DFT results

With r2SCAN, we obtain for AlMg₆Ca [Amm2, No. 38] a Re ε_r at 633 nm wavelength of -25 and an imaginary part of the dielectric function at 633 nm of 16.